{"compound": "Ti3SiO8", "space_group": "P2/m", "method": "PBEsol", "me* [m_0]": 0.94}
{"compound": "SnFeCu2", "space_group": "Amm2", "system": "at 2 GPa", "method": "PBE", "magnetization M [μB per atom]": 0.56}
{"compound": "Zr2TaC3", "space_group": "P-6m2", "method": "PBEsol", "DOS near EF (about ±0.4 eV) [states/eV per atom]": 0.250}
{"compound": "Ga2NP", "space_group": "P3m1", "system": "at 5 GPa", "method": "PBE+D3(BJ)", "calculated E_gap [eV]": 0.00}